crystal, symmetry, functional, remark, formation energy [eV/atom], experimental value
anatase-type ZrO2, I41/amd, GGA-PBE, doubtful: it includes the strain energy of another functional's geometry, -3.41, "ZrO2 (monoclinic, P21/c): formation enthalpy = -3.737 eV/atom (298 K)"
KLaSi4, Pmmm, MACE-MPA-0 (machine-learned potential), -, -0.21, -
MoPtSe4, No. 12, r²SCAN+rVV10, -, -0.33, -
Ba4TlCdSn2, No. 166, LDA, doubtful: it includes the strain energy of another functional's geometry, -0.51, -
Ba2BiPbO6, No. 12, r²SCAN, -, -1.96, -
Cu2SnWO6, R-3, LAK, -, -1.65, -
hexagonal LiI, -, MACE-MPA-0+D3(BJ) (machine-learned potential), -, -1.47, "LiI (cubic, Fm-3m): formation enthalpy = -271 kJ/mol, or -1.4 eV/atom"
spinel Ge3N4, -, LDA, doubtful: it includes the strain energy of another functional's geometry, -0.39, Ge3N4 (phase not stated): formation enthalpy = -63 kJ/mol
Sc2InAl2N5, No. 139, r²SCAN, doubtful: it includes the strain energy of another functional's geometry, -1.35, -
WMoP3As, No. 8, WC, doubtful: it includes the strain energy of another functional's geometry, -0.45, -
SrHfC4, No. 12, GGA-PBEsol, -, 0.03, -
Mg3ZnS4, No. 187, SevenNet-l3i5 (machine-learned potential), -, -1.20, -